Calculated properties

[TASK] Bi₂CaSrLi₂ (P3̄m1, trigonal), in the Li₂SrCaSb₂ lattice: calculated VBM–CBM gap = 1.51 eV
[revM11] CdInSbSe (R3m): calculated VBM–CBM gap = 4.36 eV